Task: estimate the r2SCAN result for W2Mo (Fmmm).
Answer: density of states within about 0.2 eV of the Fermi level 0.456 states/eV per atom and mean Fermi velocity 7.765 10⁵ m/s

Q: What does PBEsol give for a CoNiSi$_4$(11-20) slab (R-3m) (slab thickness = 7.5 Å) (remark: doubtful)?
A: The density of states within about 0.2 eV of the Fermi level is 0.404 states/eV per atom.

Q: What does WC give for PtNiGe$_2$ (Pmn2$_1$)?
A: The density of states within about 0.2 eV of the Fermi level is 0.341 states/eV per atom.

Task: estimate the WC result for a slab model of the (111) surface of NiAg$_3$ (thickness ≈ 9 Å, Pt substituted for the outermost Ag).
Answer: density of states within about 0.2 eV of the Fermi level 1.185 states/eV per atom, spin polarisation near the Fermi level -61.08 % and largest spin moment on one atom 0.605 μB